Calculated properties

At the DFT-r2SCAN level, Na2ZnSnTe4 (I-4) shows a hole effective mass (harmonic mean over directions) of 0.451 mₑ.
According to v2-sregTM, monoclinic Ca<sub>2</sub>Pt<sub>2</sub>GaSn<sub>3</sub> (Cm, No. 8) (at 1 GPa) has a calculated E<sub>g</sub> of 0.00 eV.